Simulation summary

ordered KCl0.5Br0.5 (R-3m), selenium atom occupying a chlorine lattice site (Se_Cl), 14.3% Se substitution by DFT (LDA) => total spin moment per cell 0.998 μ_B, maximum local spin moment 0.474 μ_B